{"compound": "monoclinic Nb3Ta2ZrN6", "space_group": "Cm", "method": "DFT-PBEsol", "theoretical band gap [eV]": 0.0}
{"compound": "monoclinic Ti3GeO8", "space_group": "Pm", "system": "[010] axis strained uniaxially by -1%", "method": "DFT (LDA)", "theoretical band gap [eV]": 2.9}